Computed values

CoPt<sub>2</sub>Ni [I4/mmm, No. 139], (100) surface plane, thickness t = 9.4 Å; LDA (remark: doubtful: it includes the strain energy of another functional's geometry); surface energy: 2.7 J/m^2
Ca2MgS3 [Immm], (010) surface, 13.8 Å film; r²SCAN+D3(BJ); surface energy: 0.6 J/m^2
Co<sub>4</sub>ZnAl<sub>5</sub> [P4/mmm, No. 123], (110) surface plane, thickness t = 8.0 Å; MACE-MPA-0 (machine-learned potential); surface energy: 1.7 J/m^2
ScNi3Ga2 [P63/mmc], (10-10) surface, 7.0 Å film; PBEsol; surface energy: 2.1 J/m^2
TlCl [Fm-3m], (001) surface, 15.8 Å film; LDA (remark: doubtful: it includes the strain energy of another functional's geometry); surface energy: 0.1 J/m^2
YNi<sub>2</sub>Zn<sub>4</sub> [P4<sub>2</sub>/mnm, No. 136], (001) surface plane, thickness t = 10.1 Å; MACE-MPA-0 (machine-learned potential); surface energy: 1.3 J/m^2
RhAuCu<sub>2</sub> [P4/mmm, No. 123], (110) surface plane, thickness t = 3.9 Å; rVV10 (remark: doubtful: it includes the strain energy of another functional's geometry); surface energy: 1.6 J/m^2
Sc<sub>3</sub>Ir<sub>2</sub>In<sub>3</sub> [P-62m, No. 189], (10-10) surface plane, thickness t = 6.4 Å; HISS (remark: doubtful: it includes the strain energy of another functional's geometry); surface energy: 1.7 J/m^2
Au<sub>5</sub>Ag<sub>6</sub>Zn [Immm, No. 71], (001) surface plane, thickness t = 12.0 Å; r2SCAN; surface energy: 1.0 J/m^2
Zr<sub>2</sub>Ti<sub>2</sub>CrN<sub>5</sub> [I4/mmm, No. 139], (110) surface plane, thickness t = 4.4 Å; r²SCAN+rVV10 (remark: doubtful: it includes the strain energy of another functional's geometry); surface energy: 1.7 J/m^2
Y3Cu4Zn2 [C2/m], (010) surface, 8.5 Å film; PBEsol; surface energy: 1.4 J/m^2
Sr2PtSn6 [P-3m1], (0001) surface, 6.0 Å film; HSE06 (remark: doubtful: it includes the strain energy of another functional's geometry); surface energy: 0.6 J/m^2
MgScAu<sub>2</sub>Si<sub>2</sub> [P-6m2, No. 187], (11-20) surface plane, thickness t = 8.4 Å; HSEsol+SOC (remark: doubtful: it includes the strain energy of another functional's geometry); surface energy: 1.6 J/m^2
MgHf<sub>2</sub>Ir<sub>3</sub> [P4/mmm, No. 123], (110) surface plane, thickness t = 8.9 Å; PET-OMat-S (machine-learned potential); surface energy: 1.7 J/m^2
inverse Heusler Mn<sub>2</sub>CoSb, (110) surface plane, thickness t = 4.2 Å; PET-OMat-S (machine-learned potential); surface energy: 1.1 J/m^2
MoRh3Zn2 [P4/mmm], (110) surface, 8.0 Å film; optB88-vdW (remark: doubtful: it includes the strain energy of another functional's geometry); surface energy: 2.3 J/m^2
In2AlAsSb2 [I-4m2], (100) surface, 6.6 Å film; r2SCAN; surface energy: 0.6 J/m^2
MgYAu4Zn2 [R-3m], (11-20) surface, 11.2 Å film; HSE06 (remark: doubtful: it includes the strain energy of another functional's geometry); surface energy: 1.0 J/m^2
Fr2Se [Fm-3m], (110) surface, 6.0 Å film; PET-MAD-S 1.6 (machine-learned potential); surface energy: 0.1 J/m^2
TaNbMoP<sub>3</sub> [Cm, No. 8], (010) surface plane, thickness t = 8.2 Å; PET-OMat-S (machine-learned potential); surface energy: 2.3 J/m^2
Y<sub>2</sub>Pt<sub>2</sub>In [P4/mbm, No. 127], (100) surface plane, thickness t = 3.8 Å; PBEsol; surface energy: 1.5 J/m^2
CaZnPH [R-3m, No. 166], (11-20) surface plane, thickness t = 6.0 Å; PBEsol; surface energy: 0.9 J/m^2
CoGa<sub>2</sub>Al<sub>6</sub> [Immm, No. 71], (110) surface plane, thickness t = 13.5 Å; LDA (remark: doubtful: it includes the strain energy of another functional's geometry); surface energy: 1.1 J/m^2
Ca<sub>2</sub>ZnO<sub>3</sub> [Immm, No. 71], (001) surface plane, thickness t = 14.5 Å; PBEsol; surface energy: 1.4 J/m^2